DFT results

Crystal; Symmetry; System; Theory; Remark; Cd 3d core-electron binding energy shift (ΔCEBE) relative to the pristine lattice [eV]
zinc-blende CdTe; F-43m; vacancy of Te next to interstitial H, charge -1, atom: Cd with 1 Cd at 2.77 Å and 3 Te at 2.94 to 3.25 Å, 2.2 Å from the defect; HSE06 ΔSCF on r2SCAN geometries; such values missed their lab check, which had only other elements; -0.63